DFT results

D011 nickel trialuminide was studied in isotropic Eliashberg theory in r²SCAN, where its isotropic Migdal–Eliashberg critical temperature equals 0.0 K.
C54 titanium disilicide (spin-orbit: if heavy) was studied in isotropic Eliashberg theory in r²SCAN, where its isotropic Migdal–Eliashberg critical temperature equals 0.0 K.
Within isotropic Eliashberg theory in r²SCAN, MoZn₃ (space group Pm3̄m) is found to have an isotropic Migdal–Eliashberg critical temperature of 0.0 K.
Within isotropic Eliashberg theory in r²SCAN, platinum digermanide (PtGe₂) (space group Pnnm) is found to have an isotropic Migdal–Eliashberg critical temperature of 0.5 K.
CaMg₄Ga₂ (space group P4₂/mnm) was studied in isotropic Eliashberg theory in PBEsol, where its isotropic Migdal–Eliashberg critical temperature equals 2.6 K.
Ti₄TaN₄ (space group I4/m) was studied in isotropic Eliashberg theory in r²SCAN, where its isotropic Migdal–Eliashberg critical temperature equals 2.1 K.
Within isotropic Eliashberg theory in r²SCAN, Ti₂GaGe₃ (space group Amm2) is found to have an isotropic Migdal–Eliashberg critical temperature of 0.0 K.
ordered Hf₁.₅Zr₀.₅N (space group Pm) was studied in isotropic Eliashberg theory in r²SCAN, where its isotropic Migdal–Eliashberg critical temperature equals 0.8 K.
Within isotropic Eliashberg theory in r²SCAN, Sc₂Ni₃Be (space group R3̄m) (spin-orbit: if heavy) is found to have an isotropic Migdal–Eliashberg critical temperature of 0.0 K.
Within isotropic Eliashberg theory in r²SCAN, SrMg₃Ga (space group P2₁/m) is found to have an isotropic Migdal–Eliashberg critical temperature of 0.0 K.
niobium subcarbide (Nb₂C) (space group P3̄m1) was studied in isotropic Eliashberg theory in PBEsol, where its isotropic Migdal–Eliashberg critical temperature equals 0.3 K.
Nd₂Pt₃Sn₅ (space group Cmc2₁) was studied in isotropic Eliashberg theory in r²SCAN, where its isotropic Migdal–Eliashberg critical temperature equals 0.2 K.
Mo2GaC MAX phase (space group P63/mmc) was studied in isotropic Eliashberg theory in PBEsol, where its isotropic Migdal–Eliashberg critical temperature equals 6.4 K. In the lab, it shows a superconducting temperature of 4.1 K.
Within isotropic Eliashberg theory in r²SCAN, Li₅CuAl₂ (space group Pbam) is found to have an isotropic Migdal–Eliashberg critical temperature of 1.1 K.
Cs₆RbS (space group C2/c) was studied in isotropic Eliashberg theory in r²SCAN, where its isotropic Migdal–Eliashberg critical temperature equals 0.0 K.
Within isotropic Eliashberg theory in r²SCAN, Y₂ZnO₂ (space group I4/mmm) is found to have an isotropic Migdal–Eliashberg critical temperature of 0.0 K.
A15 Mo₃Ge (space group Pm3̄n) was studied in isotropic Eliashberg theory in PBEsol, where its isotropic Migdal–Eliashberg critical temperature equals 1.1 K. When it is measured, the superconducting temperature is 1.45 K (A15).
Within isotropic Eliashberg theory in r²SCAN, Ti₂Zn₃Al₃ (space group Pmmm) is found to have an isotropic Migdal–Eliashberg critical temperature of 0.0 K.
PrIr₃B₂ (space group P6/mmm) was studied in isotropic Eliashberg theory in r²SCAN, where its isotropic Migdal–Eliashberg critical temperature equals 3.8 K.
Within isotropic Eliashberg theory in r²SCAN, In₃S₄ (space group C2/m) is found to have an isotropic Migdal–Eliashberg critical temperature of 3.0 K.
Within isotropic Eliashberg theory in r²SCAN, Ta₃Te₂ (space group I4/mmm) is found to have an isotropic Migdal–Eliashberg critical temperature of 1.3 K.
Within Eliashberg theory (on r²SCAN's linear response, with PBEsol's spin-orbit correction), ZrW2 (space group Fd-3m) (spin-orbit: if heavy) is found to have an isotropic Migdal–Eliashberg critical temperature of 0.0 K, a T_c (anisotropic Eliashberg, r2SCAN, any SOC correction included) of 0.0 K, an electron-phonon coupling constant of 0.21, a logarithmic average phonon frequency ω_log in r2SCAN, including any spin-orbit correction of 17.9 meV, a γ (r2SCAN, with SOC correction if any) of 3.62 mJ/(mol K²) and a λ × mean-squared phonon energy from r2SCAN (SOC correction included, if any) of 79 meV². Measurements on it find a superconducting temperature of 2.16 K.
Nb₂VC₂ (space group R3̄m) was studied in isotropic Eliashberg theory in r²SCAN, where its isotropic Migdal–Eliashberg critical temperature equals 0.5 K.
Ti₄N₅ (space group I4/m) was studied in isotropic Eliashberg theory in r²SCAN, where its isotropic Migdal–Eliashberg critical temperature equals 13.3 K.
Within isotropic Eliashberg theory in PBEsol, Nb₂CS MAX phase is found to have an isotropic Migdal–Eliashberg critical temperature of 5.0 K. When Nb2CS (P63/mmc) is measured, the superconducting temperature is 5 K (C content 0.8-1).
Nb9Mo7 (space group Pm-3m) was studied in isotropic Eliashberg theory in r²SCAN, where its isotropic Migdal–Eliashberg critical temperature equals 0.0 K.
Within isotropic Eliashberg theory in PBEsol, Sr₂Ag₅Al₅ (space group Pmmm) is found to have an isotropic Migdal–Eliashberg critical temperature of 0.3 K.
CaNi₅Si₂ (space group Immm) was studied in isotropic Eliashberg theory in r²SCAN, where its isotropic Migdal–Eliashberg critical temperature equals 0.0 K.
Within isotropic Eliashberg theory in PBEsol, Hf₃CSb (space group Cmcm) is found to have an isotropic Migdal–Eliashberg critical temperature of 0.0 K.
ZrMo₇ (space group P4/mmm) was studied in isotropic Eliashberg theory in r²SCAN, where its isotropic Migdal–Eliashberg critical temperature equals 0.1 K.
Within isotropic Eliashberg theory in r²SCAN, Zr₈O₂N₃ (space group C2/m) is found to have an isotropic Migdal–Eliashberg critical temperature of 3.1 K.
Within isotropic Eliashberg theory in PBEsol, Sn₄SbTe₃ (space group I4/mmm) is found to have an isotropic Migdal–Eliashberg critical temperature of 1.3 K.